Hf-Zr-Au-Al compound HfZrAu$_2$Al$_2$ (Amm2)
functional: r2SCAN+D3(BJ)
remark: doubtful: the cell and its end members may not have kept one structure
energy relative to the composition-weighted average of ZrAuAl and HfAuAl in their P-6m2 forms: -10.98 meV per atom